Q: What does DFT-r2SCAN give for H solute at the Σ = 27 (115)[1-10] symmetrical tilt boundary in face-centred cubic Cu (interstitial site, solute coverage 1.0 atoms/nm²) (remark: may depend on the cell's size)?
A: The shortest H-Cu contact is 1.82 Å, the Bader charge q_B of the H impurity is -0.29 e and the Δδ_n (normal expansion, relative to clean GB) is 0.02 Å.